[LAK] 1T-HfSe₂ (space group P3̄m1), biaxial ε_∥ = +3%, (0001) plane: computed energy gap = 0.83 eV [lab value: unstrained HfSe2 (P-3m1): band gap = 1.1 eV]
[LDA] YNbSe4 (space group P-6m2), on the lattice of ScNbSe4: computed energy gap = 0.00 eV
[PBE] ordered Mg₀.₅Zn₀.₅O (space group P4̄m2), biaxial ε_∥ = -1.2%, (001) plane: computed energy gap = 1.90 eV [lab value: Mg0.5Zn0.5O (alloy): band gap = 4.5 eV (film, metastable solid solution)]
[r2SCAN+D3(BJ)] Se₂Sn (space group Ibam), under uniaxial strain of +1% in the [100] direction: computed energy gap = 1.61 eV [lab value: unstrained Se2Sn (P-3m1): band gap = 1.02 eV]
[r2SCAN] BaCaV2O6 (space group P-6m2): computed energy gap = 0.00 eV
[PBE0@PBE] Te2GeO6 (space group P21/c), +3% uniaxial strain along [001], other dimensions held: computed energy gap = 6.00 eV
[HSE06] Li2BiNbO6 (space group R3): computed energy gap = 2.75 eV
[r2SCAN] Ba3Ti2SnO9 (space group Cmmm): computed energy gap = 2.69 eV
[PBE0@PBE] ordered InTe₀.₅Se₀.₅ (space group Cm), [001]–[010] shear strain: +2.25%: computed energy gap = 1.44 eV
[PBEsol] InAlN2 (space group P3m1): computed energy gap = 0.93 eV [lab value: Al0.5In0.5N (alloy, wurtzite, P63mc): optical gap = 2.56 eV (film, sputtered on sapphire, degenerate n-type 10^20-10^21 cm-3, Burstein-Moss shifted)]
[r2SCAN] ordered ZnSe₀.₇₅Te₀.₂₅ (space group P3m1): computed energy gap = 1.04 eV
[PBE] AgCuAuSn (space group F-43m): computed energy gap = 0.00 eV
[LDA] CrMoO₆, 2D sheet, +0.5% equibiaxial in-plane strain: computed energy gap = 1.09 eV
[BLYP] BiLiO₂ (space group R3̄m): computed energy gap = 1.25 eV
[HSE06@PBE] PbBr2, sheet: computed energy gap = 3.56 eV
[LDA] Co₂GeNb (space group Fm3̄m), under 8 GPa: computed energy gap = 0.00 eV
[HSEsol] ordered W₀.₅Mo₀.₅S₁.₅Se₀.₅ (space group P3m1), +3% equibiaxial strain in (0001), other strain components zero: computed energy gap = 1.01 eV
[B3LYP] AuCl₄In (space group C2/m): computed energy gap = 2.19 eV
[PBEsol] O₆RuSr₂Zr (space group Pmm2): computed energy gap = 0.00 eV
[PBEsol] hexagonal-diamond Ge (space group P63/mmc), -0.8% biaxial strain in the (10-10) plane: computed energy gap = 0.00 eV
[HSE06@PBE] CaCdF₄ (space group R3̄m), biaxial ε_∥ = +2.25%, (101̄0) plane: computed energy gap = 6.12 eV
[HSE06] NiNaF3 (space group Pm-3m) (remark: doubtful): computed energy gap = 0.00 eV
[PBE] CaSe₂Sn (space group R3̄m), biaxial ε_∥ = +2.25%, (112̄0) plane: computed energy gap = 1.02 eV
[PBE] ordered Cd₀.₅Hg₀.₅S₀.₅Se₀.₅ (space group R3m), under 1 GPa: computed energy gap = 0.00 eV
[r2SCAN] Cl₆K₂Sn (space group Fm3̄m), under uniaxial strain of -1.2% in the [110] direction: computed energy gap = 2.76 eV
[PBE] AsBrZr, 2D sheet, +4% equibiaxial in-plane strain: computed energy gap = 1.83 eV
[WC] D022-Ga₃Ti, under uniaxial strain of -3% in the [110] direction: computed energy gap = 0.00 eV [lab value: unstrained Ga3Ti (tetragonal, I4/mmm): band gap = 0 eV (a metal, no gap)]
[PBE0] O₃ScY (space group P3m1), keeping the InScO₃ lattice: computed energy gap = 6.31 eV [lab value: O3ScY (amorphous): band gap = 6.0 eV (film)]
[HSE06@PBE] inverse spinel Mg₂O₄Sn (space group Imma), [010]–[001] shear strain: +1.5%: computed energy gap = 4.16 eV
[PBE] Mg6LuSc (space group P-6m2), +3.6% shear strain between [11-20] and [0001]: computed energy gap = 0.00 eV
[PBE] ordered CsPbCl₁.₅I₁.₅ (space group P4̄m2): computed energy gap = 1.89 eV
[PBE0@PBE] Na2TaNbO6 (space group Pm): computed energy gap = 4.63 eV